DFT results

rhombohedral PtTa3Hf2 (R-3m) | GGA-PBEsol | volume 18.7 Å^3/atom